Calculated properties

uranium(III) oxide (space group P-3m1) by r²SCAN => maximum magnetic moment on an individual atom 2.05 μB, magnetisation μ_0M 0.00 T, absolute value of the spin polarization at E_F 0.0 %, E(lowest non-FM order) − E(FM) -101.1 meV per magnetic atom
cesium sodium vanadium iodide Cs2NaVI6 (space group C2/m) by r2SCAN+rVV10 (remark: the magnetic order is undecided) => maximum magnetic moment on an individual atom 1.96 μB, magnetisation μ_0M 0.00 T
cerium platinum boride CePt2B (space group P6222) by GGA-PBE => maximum magnetic moment on an individual atom 0.74 μB, magnetisation μ_0M 0.14 T, absolute value of the spin polarization at E_F 73 %, E(lowest non-FM order) − E(FM) 6 meV per magnetic atom
chromium niobium fluoride CrNbF6 (space group I4/mmm) by r²SCAN => maximum magnetic moment on an individual atom 3.08 μB, magnetisation μ_0M 0.00 T